Computed values

| crystal | case | functional | remark | distance from Br to Si (the 4 nearest Si) [Å] | stretching force constant between Br and Si (the 4 nearest Si) [eV/Å²] |
|---|---|---|---|---|---|
| zinc-blende silicon carbide | Br-for-C substitution (Br_C), defect charge of +3 | PBEsol | from a small supercell, whose images affect the defect strongly | 2.32 | 6.2 |